Cs2GeSe4 in C2/m, electrons | r2SCAN + spin-orbit coupling | Seebeck coefficient S at T = 600 K and doping concentration 1e+18 cm⁻³: -656 μV/K | Seebeck coefficient S at T = 600 K and doping concentration 1e+19 cm⁻³: -458 μV/K | Seebeck coefficient S at T = 600 K and doping concentration 1e+20 cm⁻³: -260 μV/K | Seebeck coefficient S at T = 600 K and doping concentration 1e+21 cm⁻³: -68 μV/K
HfBi2CaO6 in R3, No. 146, electrons as charge carriers | r2SCAN + spin-orbit coupling | Seebeck coefficient S at T = 600 K and doping concentration 1e+18 cm⁻³: -663 μV/K | Seebeck coefficient S at T = 600 K and doping concentration 1e+19 cm⁻³: -465 μV/K | Seebeck coefficient S at T = 600 K and doping concentration 1e+20 cm⁻³: -270 μV/K | Seebeck coefficient S at T = 600 K and doping concentration 1e+21 cm⁻³: -96 μV/K
trirutile zinc antimonate, electrons as charge carriers | HSE06 + spin-orbit coupling | Seebeck coefficient S at T = 600 K and doping concentration 1e+18 cm⁻³: -411 μV/K | Seebeck coefficient S at T = 600 K and doping concentration 1e+19 cm⁻³: -220 μV/K | Seebeck coefficient S at T = 600 K and doping concentration 1e+20 cm⁻³: -74 μV/K
pyrochlore Ta2Sn2O7, electrons as charge carriers | HSE06 + spin-orbit coupling | Seebeck coefficient S at T = 600 K and doping concentration 1e+18 cm⁻³: -756 μV/K | Seebeck coefficient S at T = 600 K and doping concentration 1e+19 cm⁻³: -557 μV/K | Seebeck coefficient S at T = 600 K and doping concentration 1e+20 cm⁻³: -360 μV/K | Seebeck coefficient S at T = 600 K and doping concentration 1e+21 cm⁻³: -172 μV/K
K4OBr2 in I4/mmm, No. 139, free holes | r2SCAN + spin-orbit coupling | Seebeck coefficient S at T = 600 K and doping concentration 1e+18 cm⁻³: 777 μV/K | Seebeck coefficient S at T = 600 K and doping concentration 1e+19 cm⁻³: 578 μV/K | Seebeck coefficient S at T = 600 K and doping concentration 1e+20 cm⁻³: 380 μV/K | Seebeck coefficient S at T = 600 K and doping concentration 1e+21 cm⁻³: 182 μV/K
ordered AgTe0.5SeS0.5 in Cc, No. 9, electrons as charge carriers | HSE06 + spin-orbit coupling | Seebeck coefficient S at T = 600 K and doping concentration 1e+18 cm⁻³: -617 μV/K | Seebeck coefficient S at T = 600 K and doping concentration 1e+19 cm⁻³: -421 μV/K | Seebeck coefficient S at T = 600 K and doping concentration 1e+20 cm⁻³: -236 μV/K | Seebeck coefficient S at T = 600 K and doping concentration 1e+21 cm⁻³: -90 μV/K
BaAg2SiTe2Se2 in C2, electrons | HSE06 + spin-orbit coupling | Seebeck coefficient S at T = 600 K and doping concentration 1e+18 cm⁻³: -471 μV/K | Seebeck coefficient S at T = 600 K and doping concentration 1e+19 cm⁻³: -276 μV/K | Seebeck coefficient S at T = 600 K and doping concentration 1e+20 cm⁻³: -111 μV/K
ordered Hf0.5Ti0.5O2 in I41md, No. 109, free holes | HSE06 + spin-orbit coupling | Seebeck coefficient S at T = 600 K and doping concentration 1e+18 cm⁻³: 670 μV/K | Seebeck coefficient S at T = 600 K and doping concentration 1e+19 cm⁻³: 472 μV/K | Seebeck coefficient S at T = 600 K and doping concentration 1e+20 cm⁻³: 276 μV/K | Seebeck coefficient S at T = 600 K and doping concentration 1e+21 cm⁻³: 109 μV/K
HfCa2S4 in Cmmm, No. 65, electrons as charge carriers | HSE06 + spin-orbit coupling | Seebeck coefficient S at T = 600 K and doping concentration 1e+18 cm⁻³: -587 μV/K | Seebeck coefficient S at T = 600 K and doping concentration 1e+19 cm⁻³: -391 μV/K | Seebeck coefficient S at T = 600 K and doping concentration 1e+20 cm⁻³: -210 μV/K | Seebeck coefficient S at T = 600 K and doping concentration 1e+21 cm⁻³: -83 μV/K
In2Mg3S6 in R3, No. 146, free holes | r2SCAN + spin-orbit coupling | Seebeck coefficient S at T = 600 K and doping concentration 1e+18 cm⁻³: 703 μV/K | Seebeck coefficient S at T = 600 K and doping concentration 1e+19 cm⁻³: 505 μV/K | Seebeck coefficient S at T = 600 K and doping concentration 1e+20 cm⁻³: 308 μV/K | Seebeck coefficient S at T = 600 K and doping concentration 1e+21 cm⁻³: 122 μV/K
SiAsSe3 in R-3, holes | HSE06 + spin-orbit coupling | Seebeck coefficient S at T = 600 K and doping concentration 1e+18 cm⁻³: 576 μV/K | Seebeck coefficient S at T = 600 K and doping concentration 1e+19 cm⁻³: 378 μV/K | Seebeck coefficient S at T = 600 K and doping concentration 1e+20 cm⁻³: 185 μV/K | Seebeck coefficient S at T = 600 K and doping concentration 1e+21 cm⁻³: 49 μV/K
GeP3 in R-3m, electrons | HSE06 + spin-orbit coupling | Seebeck coefficient S at T = 600 K and doping concentration 1e+18 cm⁻³: 5 μV/K | Seebeck coefficient S at T = 600 K and doping concentration 1e+19 cm⁻³: 5 μV/K | Seebeck coefficient S at T = 600 K and doping concentration 1e+20 cm⁻³: 5 μV/K | Seebeck coefficient S at T = 600 K and doping concentration 1e+21 cm⁻³: 7 μV/K
Ca4P2Se in Fd-3m, No. 227, electrons as charge carriers | HSE06 + spin-orbit coupling | Seebeck coefficient S at T = 600 K and doping concentration 1e+18 cm⁻³: -480 μV/K | Seebeck coefficient S at T = 600 K and doping concentration 1e+19 cm⁻³: -286 μV/K | Seebeck coefficient S at T = 600 K and doping concentration 1e+20 cm⁻³: -117 μV/K
Ta3O7F in Cmmm, No. 65, electrons as charge carriers | r2SCAN + spin-orbit coupling | Seebeck coefficient S at T = 600 K and doping concentration 1e+18 cm⁻³: -628 μV/K | Seebeck coefficient S at T = 600 K and doping concentration 1e+19 cm⁻³: -430 μV/K | Seebeck coefficient S at T = 600 K and doping concentration 1e+20 cm⁻³: -237 μV/K | Seebeck coefficient S at T = 600 K and doping concentration 1e+21 cm⁻³: -77 μV/K
ordered Ba0.2Sr0.8S in Immm, No. 71, free holes | HSE06 + spin-orbit coupling | Seebeck coefficient S at T = 600 K and doping concentration 1e+18 cm⁻³: 681 μV/K | Seebeck coefficient S at T = 600 K and doping concentration 1e+19 cm⁻³: 483 μV/K | Seebeck coefficient S at T = 600 K and doping concentration 1e+20 cm⁻³: 294 μV/K | Seebeck coefficient S at T = 600 K and doping concentration 1e+21 cm⁻³: 136 μV/K
BeZnS2 in P-4m2, No. 115, electrons as charge carriers | HSE06 + spin-orbit coupling | Seebeck coefficient S at T = 600 K and doping concentration 1e+18 cm⁻³: -581 μV/K | Seebeck coefficient S at T = 600 K and doping concentration 1e+19 cm⁻³: -384 μV/K | Seebeck coefficient S at T = 600 K and doping concentration 1e+20 cm⁻³: -200 μV/K | Seebeck coefficient S at T = 600 K and doping concentration 1e+21 cm⁻³: -66 μV/K